At the r2SCAN+D3(BJ) level, Ga2AlBP4 in I-42m shows a static dielectric constant of 10.7.

According to GGA-PBEsol, Na2TiCrS4 in P2/m (remark: doubtful) has a formation energy from the elements of -1.18 eV/atom.

According to MACE-MPA-0 (machine-learned potential), CdHg2ZnTe2S2 in Cm has a bulk modulus K of 40 GPa.

According to GGA-PBEsol, K2Au2Se3S in Amm2 has a formation energy from the elements of -0.58 eV/atom.

According to PET-OMAD-S+D3(BJ) (machine-learned potential), LuCoH6 in R-3m (+1.5% biaxial strain parallel to (0001)) has an energy relative to the unstrained structure of 3.105 meV atom⁻¹ and a direction-averaged in-plane stress σip (positive for tension) of 4.297 GPa.

According to MACE-MPA-0+D3(BJ) (machine-learned potential), InGa5Sb6 in P3m1 has an elastic constant C44 of 21.00 GPa, a Poisson's ratio (Hill) of 0.299, an empirical-model Hv of 3.693 GPa, a vL (polycrystal) of 3.911 km/s, a polycrystalline shear wave velocity of 2.094 km/s and a ΘD (elastic) of 225.0 K.

At the HSE06 hybrid DFT level, InAl4P3As2 in R3m (pressurized to 1.5 GPa) shows a theoretical minimum vertical band gap of 2.674 eV.

At the HSE06 hybrid DFT level, CsHS in P21/m (remark: without LO-TO splitting) shows a maximum zone-center phonon frequency (no LO-TO splitting) of 2684 cm^-1.

According to r2SCAN meta-GGA, YPdCu2 in Fm-3m has a mean density of states in a window of roughly ±0.4 eV centred on EF of 0.501 states/eV per atom.

At the GGA-PBEsol level, K2CaH3F in Immm (+1% biaxial strain parallel to (001), zero out-of-plane strain) shows a lowest ω_opt(Γ) (< 0 if imaginary) of 61.84 cm^-1.

According to r2SCANh, Cd2SiS4 in I-42m (+3% [100] uniaxial strain) has a theoretical minimum vertical band gap of 3.578 eV.

At the HISS level, LaAl2Si2 in P-3m1 (+3% biaxial strain parallel to (0001), zero out-of-plane strain) shows a lowest ω_opt(Γ) (< 0 if imaginary) of 133.3 cm^-1.

At the r2SCAN meta-GGA level, Ti3SiN2 in P63/mmc (using the Ti3GeN2 cell parameters) shows an electrical resistivity at 300 K of 55.9 μΩ·cm.

According to HSE06 hybrid DFT, anatase TiO2 in I41/amd (+1.5% [100] uniaxial strain) has a theoretical bandgap of 3.58 eV. In the lab, unstrained TiO2 (anatase, I41/amd) shows a band gap of 3.26 eV.

According to PET-OMAD-S (machine-learned potential), K2PtP2 in Cmcm has a volume per atom of 25.9 Å^3/atom.

According to DFT-LDA, Ti3S2Se3Te in P3m1 (+3.6% [11-20]/[1-100] shear strain) has a mean density of states in a window of roughly ±0.2 eV centred on EF of 0.383 states/eV per atom, an energy relative to the unstrained structure of 3.762 meV atom⁻¹ and a shear stress σs of 1.599 GPa.